crystal; system; theory; remark; result
single Cu atom adsorbed on a pseudomorphic W bilayer on Ta(110); -; GGA-PBEsol; "the same calculation in r2SCAN+rVV10 missed its lab check on metal adatoms; the added element's arrangement is assumed"; energy change on adsorbing an isolated atom on the surface (negative if bound) -3.827 eV
two-atom system of uncharged Hf and Pt in free space; minimum-energy electronic state among those found; scalar-relativistic r²SCAN; -; "E(next) − E(lowest) for the electron configurations found at R = 1.6 Å 0.31 eV; E(next) − E(lowest) for the electron configurations found at R = 1.8 Å 0.31 eV; E(next) − E(lowest) for the electron configurations found at R = 2 Å 0.28 eV"